With GGA-PBEsol, we obtain for Ti3CN2 (Cm, monoclinic) a formation enthalpy of -1.11 eV atom⁻¹.
With SCAN, we obtain for AuLi3 (Pm-3m) a formation enthalpy of -0.47 eV atom⁻¹.